First-principles data

ordered Mg0.5Cd0.5S0.5Se0.5 in R3m; DFT-PBEsol; atomic volume 25 Å³/atom
strontium nitride (SrN2) in I4/mmm; DFT-PBE; atomic volume 16 Å³/atom